Computed values

We ran r2SCANh+SOC on CdZn4Se4Te (space group R3m) (at 1.5 GPa) and found that its calculated band gap is 0.51 eV.
We ran HSEsol on Ag$_{3}$ScSr$_{2}$ (space group P4/mmm, no. 123) and found that its calculated band gap is 0.00 eV.
We ran HSE06 on TaIrRhNi (space group Pmmm) (on the lattice of HfIrRhNi) and found that its calculated band gap is 0.00 eV.
When SiGeS3Se (space group P1) is calculated with DSH, the calculated band gap is 3.91 eV.